With r²SCAN, we obtain for a (11-20) film of nickel gold tin antimonide NiAuSnSb (≈10-Å-thick layer with the outermost Sn substituted by Ge, indices in the ordered crystal's lattice basis) an E_vac − EF of 4.74 eV. With SOGGA, we obtain for the (001) surface of Sc2MnC2 in C2/m (10.8 Å film) an E_vac − EF of 3.14 eV. Calculations on a (101)-oriented surface of lanthanum palladium germanide La2Pd2Ge in P4/mbm, tetragonal (10.6 Å thick) with vdW-DF3-opt1 yield an E_vac − EF of 3.23 eV. Calculations on a (010)-oriented surface of ScTeSe in Cmcm, orthorhombic (21.7 Å thick) with r²SCAN yield an E_vac − EF of 6.42 eV. With HSEsol, we obtain for a (11-20)-oriented surface of Au3Zn intermetallic in P-6m2, hexagonal (4.4 Å thick) (remark: doubtful) an E_vac − EF of 4.81 eV. Calculations on the (11-20) surface of Sc2SeS in P63/mmc (3.7 Å film) with LDA yield an E_vac − EF of 4.09 eV. Calculations on a (0001)-oriented surface of Ag3Zn3In intermetallic in P63/m, hexagonal (7.0 Å thick) with PBEsol yield an E_vac − EF of 4.53 eV. With r²SCAN, we obtain for a (100)-oriented surface of USiS in P4/nmm, tetragonal (5.6 Å thick) (remark: doubtful) an E_vac − EF of 3.75 eV. With r2SCAN+SOC, we obtain for a (110)-oriented surface of Ta3Mo intermetallic in Imma, orthorhombic (7.9 Å thick) an E_vac − EF of 3.98 eV. With vdW-DF-C09, we obtain for a (001) film of Ti2Co7 intermetallic (~12 Å thick, outermost Co replaced by Ir) an E_vac − EF of 5.06 eV. Calculations on a (010)-oriented surface of sodium platinum sulfide Na2PtS2 in Immm, orthorhombic (16.5 Å thick) with PBEsol yield an E_vac − EF of 4.67 eV. Calculations on a (100) film of TaW4Mo4 intermetallic (≈10-Å-thick layer with the outermost Mo substituted by Cr, indices in the ordered crystal's lattice basis) with HSE06 (remark: doubtful: the result may owe much to the strain of another method's geometry) yield an E_vac − EF of 3.94 eV. With HSE06, we obtain for a (110)-oriented surface of Zr4PtCu intermetallic in P4/mmm, tetragonal (4.6 Å thick) an E_vac − EF of 3.82 eV. Calculations on a (100)-oriented surface of BaBi5 intermetallic in Immm, orthorhombic (5.1 Å thick) with r2SCAN+SOC yield an E_vac − EF of 3.61 eV. Calculations on a (100)-oriented surface of strontium magnesium palladium germanide SrMgPdGe2 in I-4m2, tetragonal (6.4 Å thick) with HSE12s yield an E_vac − EF of 3.65 eV. With r²SCAN, we obtain for a (110)-oriented surface of ScHfIrCu intermetallic in F-43m, cubic (4.5 Å thick) an E_vac − EF of 3.64 eV.